Calculated properties

Compound  Space group  System  Method  Remark  Result
germanium–rubidium neutral-atom pair in isolation  -  lowest-lying state found, unrestricted orbitals  scalar-relativistic r2SCAN  -  Nα − Nβ at R = 0.3 Å 1; Nα − Nβ at R = 0.35 Å 1; Nα − Nβ at R = 0.4 Å 1; Nα − Nβ at R = 0.45 Å 1; Nα − Nβ at R = 0.5 Å 3; Nα − Nβ at R = 0.6 Å 3
tetragonal HfV2H4  I41/a  cell and coordinates from the r²SCAN meta-GGA  r2SCAN + SOC  -  Sharvin conductance per unit area through the (001) plane 0.405 ×10¹⁵ S/m²; Sharvin conductance per unit area through the (100) plane 0.536 ×10¹⁵ S/m²; Sharvin conductance per unit area through the (110) plane 0.529 ×10¹⁵ S/m²; Sharvin conductance per unit area through the (101) plane 0.531 ×10¹⁵ S/m²; Sharvin conductance per unit area through the (111) plane 0.533 ×10¹⁵ S/m²
WO(OH)Cl2* → WOCl2* + OH* on Si-terminated tetragonal WSi2(112)  -  -  RPBE//rev-vdW-DF2  the surface itself rearranges  ETS − EIS, with the adsorbed reactant as initial state 0.05 eV
gas-phase dissociative electron attachment e⁻ + 2-C5F8 → CF3CCCF2CF2 + F⁻  -  parent molecule: octafluoro-2-pentyne  B2GP-PLYP-D3(BJ)//ωB97X-D3(BJ)  not checked against measurements  thermodynamic threshold energy at 0 K 1.85 eV
a free-standing (0001) film of 2 cation layers cut from wurtzite (P63mc) GaN  -  2×2 cell, with 3 × (OH⁻ added on the positive face and H⁺ added on the negative face) per 35 Å² cell  HSE06 on r2SCAN+rVV10 geometries  not checked against measurements; sensitive to the arrangement of H  E_vac at the face with positive polarisation charge referenced to E_vac at the face with negative polarisation charge 2.43 eV
tetragonal (P42/nmc) HfO2 with Sc on 12.5% of the cation sites and compensating vacancies on 3.12% of the O sites  -  clamped to the polar phase's (001) plane at +2% biaxial strain, in its own lowest orientation, one quasi-random Hf28Sc4O62 cell  DFT (LDA)  the same calculation in r2SCAN+rVV10 missed its lab check; the tetragonal cell is distorted, and is tetragonal only on average  mean strain-clamped static permittivity, electronic plus ionic 25.8; clamped out-of-plane static dielectric constant with the c axis lying in the film plane 27.4; lowest eigenvalue of the clamped static dielectric tensor 18.6; middle eigenvalue of the static dielectric tensor at fixed strain 25.0; largest eigenvalue of the static dielectric tensor at fixed strain 33.9
single Cs atom on defective monolayer h-BN (free-standing, single N vacancy)  -  -  rev-vdW-DF2 on r2SCAN+rVV10 geometries  the same calculation in r2SCAN+rVV10 missed its lab check  maximum binding energy over all sites, relative to the free atom (positive = bound) 1.47 eV; transition-state energy relative to the isolated atom, for passage through the sheet 8.61 eV; most favourable site energy, adatom on the perfect sheet taken as zero -1.17 eV; ETS for penetration vs. adatom on the pristine sheet 8.91 eV
a-InGaZnO4 (low density, 5.24 g/cc)  -  O atom (bonded to 2 In and 2 Zn; 2.44 Å from the defect) at interstitial H (charge -1; as H on metal; nearest metals Zn at 1.8 Å, In at 1.9 Å, Zn at 2.7 Å, Ga at 2.7 Å and In at 2.8 Å)  LAK on r2SCAN geometries  such values missed their lab check; a learned potential made the glass; usually not the lowest form at this charge; includes a lasting rearrangement of the glass  C_Q (e²qQ/h) of ¹⁷O -1.13 MHz
Si42C10O64 model of amorphous silicon oxycarbide containing 9 at.% carbon and no hydrogen  -  reaction Si-C + H2 → Si-H + H-C of one molecule with one Si-C bond, at one 1.98 Å bond picked for a low transition state and for a low product, with the attacked Si bonded to 3 O and 1 C, and the leaving C to 4 Si at angles of 108°, 108° and 120° to the bond, with the molecule beside it, before it reacts  r2SCAN+rVV10  the glass is a bond-switching model  interatomic distance from the attacked Si center to the leaving-group C 1.98 Å; distance between the attacked Si and the attacking H of the molecule 5.73 Å; distance between the attacking H of the molecule and the transferred H 0.75 Å; distance between the leaving C and the transferred H 5.29 Å
dissociation step *CHCHCHC → *CHCHC + *CH on O/Ru(0001) with 11.8 O atoms per nm² already on the surface  -  supercell area of 1.02 nm²  RPBE//rev-vdW-DF2  the layer rearranges into a higher form than its reference, and a lower one may exist  reverse activation energy relative to the separately adsorbed products 0.85 eV
AlMe3 adsorbed on bare Ta(110)  -  coverage 0.81 per nm², intact  r2SCAN+rVV10  at best metastable, as a reacted form is lower in r2SCAN+rVV10  shortest Al_ads–Ta_surf bond distance 2.80 Å; shortest C_ads–Ta_surf bond distance 2.34 Å; shortest H_ads–Ta_surf bond distance 2.15 Å; largest change in Al–C bond distance upon adsorption 0.169 Å; largest change in C–H bond distance upon adsorption 0.040 Å
Ga2O3 with an amorphous structure  -  O atom (bonded to 3 Ga; 2.62 Å from the defect) at an O vacancy holding two H (charge 0; as two H on metals; the missing O was bonded to 3 Ga; nearest metals Ga at 1.8 Å, Ga at 1.8 Å, Ga at 2.5 Å, Ga at 3.1 Å and Ga at 3.5 Å)  LAK on r2SCAN geometries  such values missed their lab check; a learned potential made the glass  C_Q (e²qQ/h) of ¹⁷O 5.29 MHz
formation of WOCl3 and SiH3Cl from WOCl4 and SiH3 via gas-phase abstraction  -  -  collision theory for hard spheres 5 Å across  not checked against measurements; no saddle was found, and the real rate may be far lower  decadic logarithm of an upper limit on the reaction rate constant in cm³ per molecule per second at 100 °C in the high-pressure limit -9.4; decadic logarithm of an upper limit on the reaction rate constant in cm³ per molecule per second at 200 °C in the high-pressure limit -9.3; decadic logarithm of an upper limit on the reaction rate constant in cm³ per molecule per second at 300 °C in the high-pressure limit -9.3; decadic logarithm of an upper limit on the reaction rate constant in cm³ per molecule per second at 400 °C in the high-pressure limit -9.3
I⁻ formation from gaseous SnCl2I by electron-induced ion-pair dissociation, leaving SnCl2⁺  -  -  CCSD(T)//ωB97X-D3(BJ)  not checked against measurements  thermodynamic threshold energy at 0 K 7.75 eV
hafnium–tantalum neutral-atom pair in isolation  -  lowest-lying state found, rV(r)/(Z_1Z_2) in atomic units  scalar-relativistic r2SCAN  not checked against measurements; lacks spin-orbit coupling, which matters here  screening function Φ(R = 1.8 Å) 2.67e-05; screening function Φ(R = 2 Å) -4.94e-05; screening function Φ(R = 2.2 Å) -8.83e-05
gas-phase DEA reaction MoSF + e⁻ → MoF⁻ + S  -  -  r2SCAN-D4//ωB97X-D3(BJ)  not checked against measurements; a ground state's spin is unsure  thermodynamic threshold energy at 0 K 4.06 eV
gaseous Ru(acac)Cl(CO)2  -  acac: acetylacetonate  ωB97X-D3(BJ)  -  permanent dipole moment 6.25 D
the aqueous equilibrium [Ni(H2O)6]²⁺ + C2H2N3⁻ ⇌ [Ni(C2H2N3)(H2O)5]⁺ + H2O  -  ligand, in any protonation state: 1,2,3-triazole  r2SCAN-D4/SMD//B3LYP-D4 with no outer waters  the same calculation in ωB97M-V/SMD missed its lab check; the method's mean absolute error on like measurements is 8.8 log units  decadic logarithm of the complexation constant at 25 °C 11.8
self-trapped hole center in the peroxide configuration (q = +2) in amorphous In-Ga-Zn oxide (1:1:4 cation ratio)  -  charge +2, as a peroxide ion, with O bonded to Zn at 1.98 Å, Zn at 2.06 Å, Zn at 2.13 Å, and O bonded to Zn at 2.00 Å  DFT-r2SCAN  a learned potential made the glass; the holes would rather be in the valence band  length of the O-O bond 1.518 Å; wavenumber of the highest harmonic normal mode of the defect in a frozen host 794 cm^-1; mean q_Bader of that O -0.72 e
splitting of adsorbed Al(CH3CH(CH2)CH3)3Cl into surface-bound Al(CH3CH(CH2)CH3)3 and one chlorine adatom on the aluminum-terminated (110) face of Al3Ti  -  -  rev-vdW-DF2  this method puts whole depositions too far uphill  reaction energy with each species adsorbed separately 0.08 eV
tetragonal IrO2  P42/mnm  neutral Ir vacancy, Δμ_Ir = 0 relative to the pure element  PBEsol on rescaled r2SCAN geometries  not checked against measurements  E_f 3.0 eV
bare (111)-oriented copper surface  -  Si atom (in H2ISi; bonded to 2 H and I, and to 3 Cu of the surface) of reacted SiH2I2 (split into H2ISi (on Cu) and I (on Cu)), coverage 1.14 × 10¹⁴ cm⁻²  RPBE ΔSCF on r2SCAN+rVV10 geometries  not checked against measurements; other products may be lower  Si 2p3/2 CLS (reference: Si bonded to 2 H and 2 I in SiH2I2 gas, adsorbate-free surface WF added) -3.30 eV
Mo (110), bare  -  reaction MoOCl4 → MoOCl3* + Cl* at a full inhibitor layer of trimethoxy(propyl)silane (bound by Si(nPr)(OMe)3 → SiC5H13O2* + CH2O* + ½ H2; 2.0 per nm²), supercell area 1.54 nm², p_gas = 10 Pa  transition-state theory on rev-vdW-DF2//r2SCAN+rVV10  not checked against measurements; an unconfirmed saddle; the inhibitors move aside, over an unknown barrier; the product can fall back, so it assumes a further step that takes 1 s; with estimated vibrations  log10 of the net rate per site in s⁻¹ at 250 °C, ignoring competing reactions -0.5; log10 of the net rate per site in s⁻¹ at 400 °C, ignoring competing reactions -0.4; log10 of the net rate per site in s⁻¹ at 550 °C, ignoring competing reactions -0.3
brookite-type TiO2 with 2 Dy on the Ti sublattice and 1 vacancy on the O sublattice per 8 formula units  -  energetically most favorable arrangement found, stress-free cell (P-1)  r2SCAN+rVV10  not checked against measurements; the brookite cell is probably only metastable; the brookite cell is partly reconstructed; the brookite cell's phonons weren't tested  average distance from Ti to its bonded neighbors 1.880 Å; effective coordination number (ECoN) of Ti 4.7; average distance from Dy to its bonded neighbors 2.281 Å; effective coordination number (ECoN) of Dy 6.8